Computed values

Calculations on the aqueous cleavage of the Si-Si bond of SiF-Si at a corner of a ten-atom cage cut from silicon and capped with H, as on a (111) face (a cluster model of silicon) by OH⁻ with N(CH3)4⁺ (3 further explicit waters, etchant at 1 mol/L, its parts already together, associative path) with ωB97M-V/C-PCM//B3LYP-D4 (remark: this method missed its lab check) yield a ΔG‡ at 25 °C (maximum rise in G from the reactants or any prior minimum) of 40.9 kJ mol⁻¹ and a base-10 logarithm of the per-bond Eyring rate in s⁻¹ at 25 °C and a pre-associated etchant concentration of 1 mol L⁻¹ of 5.6. With PBE0-D3(BJ)/SMD//B3LYP-D4, we obtain for H₃O⁺-promoted hydrolysis of the Si–O bond in the Al silicate model cluster SiF₃-OAl(OH)₂(H₂O) in water (extra explicit waters: 3, etchant: 1 M, mechanism: associative) (remark: this method missed its lab check; the metal has fewer neighbors than in many solids, so may react far more easily than its film; the metal may hold too few waters; forms with a further bridge, which can be much lower, were left out) a ΔG‡ at 25 °C (maximum rise in G from the reactants or any prior minimum) of 42.3 kJ mol⁻¹ and a log10 of the pseudo-first-order Eyring rate constant per bond in s⁻¹ at 25 °C and 1 mol/L etchant of 5.4.